Simulation summary

crystal	symmetry	case	theory	remark	result	experiment
Cd2SSe	R-3m	-	DFT-PBE	-	E_form -0.48 eV/atom	-
SbB2As3	P-6m2	-	optB88-vdW	-	V/N 22.6 Å3/atom	-
AlInGa2O6	R3	-	MACE-MPA-0 (machine-learned potential)	-	E_form -2.19 eV/atom	-
TiN	-	-	DFT-r2SCAN	-	bulk modulus B0 297 GPa	bulk modulus = 318 GPa (rock-salt)
NaTi2CP	P4mm	-	DFT-PBEsol	without LO-TO splitting	ω_max(Γ) 602 cm⁻¹	-
CoSb2Te4	-	sheet, +1.5% biaxial strain in its plane	DFT-PBE	-	magnetization M 0.15 μ_B/atom	-
Al4P2AsSb	Pmm2	-	DFT-PBEsol	without LO-TO splitting	ω_max(Γ) 400 cm⁻¹	-
Mo4GaCP2	P-3m1	-	DFT-PBE	-	mass per unit volume 7.725 g/cm^3; mean nearest-neighbor separation 2.340 angstrom; lattice parameter a 3.173 angstrom; cell length c 13.00 angstrom; average nearest-neighbor distance at the 6-coordinate Ga site 2.786 angstrom	-
ZnTe	P6_3mc	initial space group P63mc, form 1	AM05	-	E_form -0.28 eV/atom	ZnTe (F-43m): formation enthalpy = -117.6 kJ/mol
Al2InSc3N6	P4mm	-	PET-MAD-S 1.6 (machine-learned potential)	-	V/N 10.6 Å3/atom	-
Ga2FeSe4	I-42m	-	DFT-r2SCAN	-	magnetization M 0.00 μ_B/atom	-
CuAl	R-3m	-	DFT-PBE	-	lattice parameter a 2.783 angstrom; cell length c 12.36 angstrom; mass per unit volume 5.443 g/cm^3; mean nearest-neighbor separation 2.612 angstrom	CuAl (η, C2/m): density = 5.31 g/cm³